DFT results

## rubidium niobium selenide Rb2NbSe3 (space group P-1, no. 2)
r2SCAN+rVV10 results
average partial charge on rubidium by Bader partitioning: 0.82 e
average partial charge on niobium by Bader partitioning: 1.50 e
average partial charge on selenium by Bader partitioning: -1.04 e

## CuAuAl (space group C2/m)
r²SCAN results
plasma energy: 6.89 eV
root-mean-square Fermi velocity: 10.2 ×10⁵ m/s
λ × ρ_0: 10.9 ×10⁻¹⁶ Ω m²
lowest plasma frequency ω_p: 6.31 eV
largest principal plasma frequency: 7.59 eV
figure of merit ρλ along the optimal transport axis: 8.94 ×10⁻¹⁶ Ω m²

## francium calcium magnesium fluoride Fr4CaMg3F12 (space group R-3m, no. 166)
r²SCAN results
theoretical E_g: 7.33 eV

## intermetallic ZrAgAuZn (space group F-43m, no. 216)
r²SCAN results
plasma energy: 3.89 eV
root-mean-square Fermi velocity: 5.12 ×10⁵ m/s
λ × ρ_0: 17.9 ×10⁻¹⁶ Ω m²

## intermetallic ErPtGa (space group Pnma, no. 62)
r²SCAN results
elastic constant C11: 159 GPa
elastic constant C12: 91.8 GPa
elastic constant C13: 95.4 GPa
elastic constant C22: 215 GPa
elastic constant C23: 115 GPa
elastic constant C33: 197 GPa

## intermetallic Ba8SrMg2 (space group C2/m, no. 12)
r²SCAN results
Ba 5d contribution to N(E_F) in states per eV per Ba atom: 1.04
Sr 4d contribution to N(E_F) in states per eV per Sr atom: 0.58

## Ba2LaRh (space group R3m)
r²SCAN results
R(450 nm): 44 %
R(550 nm): 44 %
R(633 nm): 46 %
R(650 nm): 46 %

## calcium plutonium telluride CaPu2Te4 (space group I-42d, no. 122)
r2SCAN+rVV10 results
occupied Te 5p band center relative to the valence band maximum: -2.37 eV

## Ni4IrPt3 (space group C2/m)
r²SCAN results
occupation n_3d per Ni atom: 8.7
occupied Ni 3d band center relative to the Fermi level: -2.08 eV
occupation n_5d per Ir atom: 8.0
occupied Ir 5d band center relative to the Fermi level: -3.20 eV
occupation n_5d per Pt atom: 9.0
occupied Pt 5d band center relative to the Fermi level: -3.74 eV

## intermetallic Rh6CuIn5 (space group Cmmm, no. 65)
r²SCAN results
unscreened free-electron (Drude) plasma energy: 4.12 eV
first (lowest) plasmon energy: 12.66 eV
−ε_1/ε_2 at 633 nm: 0.03
solar absorptance of an opaque sample: 45 %
visible light transmission (VLT) through a 10 nm film: 25 %
hyperbolic spectral bandwidth Δ(ħω): 0.00 eV

## C12H12Cl4Cu2N6 (space group C2/c, no. 15)
r2SCAN+rVV10 results
electron effective mass at 4° from the a axis: 12 m0
electron effective mass at 4° from the normal to the ab plane: 36 m0
electron effective mass along b: 39 m0

## CuTi3Sn2(PO4)6 (space group P1)
r2SCAN+U results
ΔH_f: -2.52 eV atom⁻¹

## Cu2Ti3V(PO4)6 (space group P1, no. 1)
HSE results
theoretical E_g: 0.11 eV

## Li2MoO3(TeO3) (space group P21/c, no. 14)
r²SCAN results
elastic constant C44: 39.6 GPa
elastic constant C55: 33.8 GPa
elastic constant C66: 33.9 GPa
elastic constant C15: -6.8 GPa
elastic constant C25: -0.7 GPa
elastic constant C35: 1.7 GPa

## TlFe2Cl8 (space group C2/m)
r2SCAN+U+rVV10 results
maximum spin moment within an atomic sphere: 3.82 μB

## ZrTiMoIr (space group F-43m)
r²SCAN results
shear modulus: 84.4 GPa
Young modulus: 222 GPa
ν: 0.32
calculated density: 10.8 g/cm3
B: 201 GPa
universal anisotropy index A^U: 0.33

## lanthanum rhodium palladium silicide La2Rh2PdSi3 (space group Amm2, no. 38)
r²SCAN results
nearest-neighbour bond length d(Rh–Si): 2.42 angstrom
nearest-neighbour spacing d(Si–Si): 2.45 angstrom
nearest-neighbour bond length d(Pd–Si): 2.49 angstrom
nearest-neighbour bond length d(La–Pd): 3.16 angstrom
nearest-neighbour bond length d(La–Si): 3.17 angstrom

## manganese gallium tungsten oxide MnGa2WO8 (space group Cmmm, no. 65)
r2SCAN+U results
elastic constant C11: 593 GPa
elastic constant C12: 33.0 GPa
elastic constant C13: 131 GPa
elastic constant C22: 280 GPa
elastic constant C23: 142 GPa
elastic constant C33: 496 GPa

## intermetallic Ti4AlBi2 (space group I4/mcm, no. 140)
r²SCAN results
magnetic moment per atom: 0.55 μB per atom

## yttrium iron carbide YFe2C2 (space group Fddd, no. 70)
r²SCAN results
mean atoms-in-molecules (AIM) basin volume for Y: 13.6 Å^3
mean atoms-in-molecules (AIM) basin volume for Fe: 9.9 Å^3
mean atoms-in-molecules (AIM) basin volume for C: 11.0 Å^3

## intermetallic Y3PtAl3Sn2 (space group P-62m, no. 189)
r²SCAN results
plasma energy: 3.24 eV
root-mean-square Fermi velocity: 4.50 ×10⁵ m/s
λ × ρ_0: 23.2 ×10⁻¹⁶ Ω m²
lowest plasma frequency ω_p: 2.72 eV
largest principal plasma frequency: 3.48 eV
figure of merit ρλ along the optimal transport axis: 20.2 ×10⁻¹⁶ Ω m²

## LaOS (space group I4/mmm)
r²SCAN results
nearest-neighbour spacing d(S–S): 2.10 angstrom
nearest-neighbour bond length d(La–O): 2.38 angstrom

## NaRe2O2Cl6 (space group Immm, no. 71)
r2SCAN+rVV10 results
cell volume per atom: 19.7 A^3/atom

## chromium neptunium sulfide CrNp8S17 (space group C2/m, no. 12)
r²SCAN results
nearest-neighbour bond length d(Cr–S): 2.34 angstrom
nearest-neighbour bond length d(Np–S): 2.72 angstrom

## C8HCsN4O2 (space group P-1, no. 2)
r2SCAN+rVV10 results
nearest-neighbour bond length d(N–H): 1.03 angstrom
nearest-neighbour bond length d(C–N): 1.16 angstrom
nearest-neighbour bond length d(C–O): 1.21 angstrom
nearest-neighbour spacing d(C–C): 1.39 angstrom
nearest-neighbour bond length d(Cs–O): 3.16 angstrom

## titanium tungsten gallium carbide Ti4W2Ga3C3 (space group C2/c, no. 15)
r²SCAN results
mean atoms-in-molecules (AIM) basin volume for Ti: 9.4 Å^3
mean atoms-in-molecules (AIM) basin volume for W: 15.3 Å^3
mean atoms-in-molecules (AIM) basin volume for Ga: 19.1 Å^3
mean atoms-in-molecules (AIM) basin volume for C: 11.2 Å^3

## intermetallic La4MgZn2Ga (space group R-3m, no. 166)
r²SCAN results
bulk modulus: 45 GPa

## intermetallic Ti6Ru5Ga (space group Immm, no. 71)
r²SCAN results
average interband contribution to Im(ε) in the 800–2500 nm range: 33

## U2O2Cl5 (space group Cmmm, no. 65)
r2SCAN+U results
maximum spin moment within an atomic sphere: 1.27 μB

## strontium indium lead phosphide Sr2InPbP (space group P21/m, no. 11)
HSE results
theoretical smallest valence-to-conduction band separation at the same k-point: 0.55 eV
theoretical E_g (with SOC): 0.00 eV

## intermetallic Mg4Pd3Zn (space group P4/mmm, no. 123)
r²SCAN results
real dielectric function ε_1(633 nm): -14
dielectric loss factor ε″ at 633 nm wavelength: 11

## Rb4Ag2BiSb (space group Amm2)
r2SCAN+rVV10 results
average partial charge on rubidium by Bader partitioning: 0.72 e
average partial charge on silver by Bader partitioning: -0.35 e
average partial charge on bismuth by Bader partitioning: -1.08 e
average partial charge on antimony by Bader partitioning: -1.10 e